First-principles data

We ran r²SCAN+rVV10 on Cu3ScSe3 (R-3) and found that its formation energy is -0.78 eV/atom.

We ran r2SCAN on Be2GeO4 (Cmc2_1) and found that its formation energy is -2.38 eV/atom.

We ran HSE06 on K4ZnSeS2 (P2_1) and found that its formation energy is -1.09 eV/atom.

We ran r2SCAN on MnFeNi2B4 (Imm2) and found that its formation energy is -0.31 eV/atom.

When Sn4Sb2Te (R-3m) is calculated with r2SCAN, the formation energy is -0.05 eV/atom.

When KBC5 (P-6m2) is calculated with HSE06, the formation energy is -0.10 eV/atom.

We ran HSE06 on TiTaRu4AlSi (P4/mmm) and found that its formation energy is -1.08 eV/atom.

We ran r²SCAN+rVV10 on Cs2ZnSnTe4 (Fddd) and found that its formation energy is -0.80 eV/atom.

When NbSiN3 (C2/m) is calculated with r2SCAN, the formation energy is -1.01 eV/atom.

We ran r2SCAN on Bi4CuSnIr7Te3Se8 (R3) and found that its formation energy is -0.33 eV/atom.

We ran r2SCAN on Ca6Ta7N14 (R-3) and found that its formation energy is -1.42 eV/atom.

We ran r2SCAN on Ca2AgN (P-1) and found that its formation energy is -0.71 eV/atom.

We ran r2SCAN on ZrNb13N (P4/mmm) and found that its formation energy is -0.25 eV/atom.

When Pd3S (Cmcm) is calculated with r2SCAN, the formation energy is -0.27 eV/atom.

We ran r²SCAN+rVV10 on Cu3BeTe4 (I-42m) and found that its formation energy is -0.12 eV/atom.

When In7Ir9S24 (C2/m) is calculated with r²SCAN+rVV10, the formation energy is -0.60 eV/atom.